Calculated properties

At the optB86b-vdW level, SnPb5S2Se4 (space group C2/m) (remark: doubtful: it includes the strain energy of another functional's geometry) shows a Pb$_{3}$SSe$_{2}$–Sn$_{3}$SSe$_{2}$ mixing energy (Immm endmembers as reference) of 4.447 meV atom⁻¹.